With r2SCAN+rVV10 shifted to the HSE06 gap, we obtain for C4H18Cl6Hg3N2O2S2 (space group P-1, triclinic) a direct absorption onset at α = 1 μm⁻¹ of 4.33 eV, a calculated absorption onset relative to the band gap of 0.27 eV, a direct absorption onset at α = 10 μm⁻¹ of 4.86 eV, a direct-transition absorption coefficient α(589 nm) of 0.00 per μm and an ideal solar cell efficiency for a 0.5 μm thick absorber with direct absorption only of 0.0 %.
With r2SCAN meta-GGA, we obtain for Ag6ZnSb (space group P4/mmm) a density of states at the Fermi level of 0.30 per eV per atom.
Calculations on YCe3Na4S8 (space group R-3m, rhombohedral) with r2SCAN meta-GGA yield a m*_DOS (electrons) of 0.77 mₑ, an effective DOS Nc (T = 300 K) of 1.7e+19 cm⁻³, a separation between the lowest conduction band and the next one of the same spin of 0.02 eV, an absolute energy difference between the majority- and minority-spin conduction band edges of 0.14 eV, a hole density-of-states effective mass of 23 mₑ and a NV (300 K) of 2.8e+21 cm⁻³.
With r2SCAN meta-GGA, we obtain for CsRuP4O12 (space group P21) a minimum phosphorus–oxygen bond distance d_min of 1.46 Å, a minimum ruthenium–oxygen bond distance d_min of 2.02 Å and a minimum cesium–oxygen bond distance d_min of 2.96 Å.
Calculations on MnCdTl2F6 (space group Fm-3m, cubic) with r2SCAN+U yield a minimum manganese–fluorine bond distance d_min of 2.10 Å, a minimum cadmium–fluorine bond distance d_min of 2.22 Å and a minimum thallium–fluorine bond distance d_min of 3.06 Å.
Calculations on RuTlCsCl6 (space group P312, trigonal) with r2SCAN+rVV10 yield a me* in the ab plane of 11 mₑ and an electron effective mass along the c axis of 3.7 mₑ.
Calculations on BiRh2Hf2Sb (space group Pm, monoclinic) with HSE06 hybrid DFT yield a calculated energy band gap of 1.35 eV.
Calculations on Rb2ZrAs2S6 (space group P-3) with r2SCAN+rVV10 yield a hole eff. mass (ab plane) of 1.2 mₑ and a c-axis hole mass mh,c of 11 mₑ.